Simulation summary

PBE0-D3(BJ)//ωB97X-D3(BJ) predicts that the gas-phase dissociative electron attachment e⁻ + NiCl2(tmeda) → NiCl(tmeda) + Cl⁻ (tmeda: tetramethylethylenediamine) (remark: not checked against measurements) has a thermochemical threshold energy at 0 K of 0.18 eV.

r2SCAN-D4//ωB97X-D3(BJ) gives the gas-phase dissociative ionization e⁻ + Ti(NCO)(NMe2)3 → Ti(NCO)(NMe2)2⁺ + NMe2 + 2 e⁻ (remark: not checked against measurements) a thermochemical threshold energy at 0 K of 9.57 eV.

r2SCAN-D4//ωB97X-D3(BJ) gives the gas-phase ion-pair formation e⁻ + Cu(acac)(PMe3) → Cu(PMe3)⁺ + acac⁻ + e⁻ (acac: acetylacetonato) (remark: not checked against measurements) a thermochemical threshold energy at 0 K of 7.01 eV.

CCSD(T)//ωB97X-D3(BJ) predicts that the reaction AlCl3(py)(g) + e⁻ → AlCl3⁻(g) + C5H5N(g) (py: pyridine) (remark: not checked against measurements) has a thermochemical threshold energy at 0 K of 0.45 eV.